{"compound": "SnTiS3Se", "space_group": "P3m1", "method": "optB88-vdW", "density of states within about 0.4 eV of the Fermi level [states/eV per atom]": 0.464}
{"compound": "C14 Mn2Zr", "space_group": "P63/mmc", "system": "FM", "method": "DFT-LDA", "density of states within about 0.4 eV of the Fermi level [states/eV per atom]": 1.388, "largest spin moment on one atom [μB]": 0.000}
{"compound": "AgCu2Al", "space_group": "Imm2", "system": "-1.6% uniaxial strain along [001]", "method": "GGA-PBE", "density of states within about 0.4 eV of the Fermi level [states/eV per atom]": 0.286}
{"compound": "IrNi3Si8 (iridium nickel silicide)", "space_group": "P4/mmm", "method": "PW91", "density of states within about 0.4 eV of the Fermi level [states/eV per atom]": 0.222}